- BaCu2Zn in R-3m: r²SCAN Ba-5d N(E_F) per eV per Ba atom 1.03, Cu-3d N(E_F) per eV per Cu atom 0.099, Zn-3d N(E_F) per eV per Zn atom 0.009
- CaAuSn in Imm2: r²SCAN Ca-3d N(E_F) per eV per Ca atom 0.36, Au-5d N(E_F) per eV per Au atom 0.045, Sn-5s N(E_F) per eV per Sn atom 0.030, Sn-5p N(E_F) per eV per Sn atom 0.26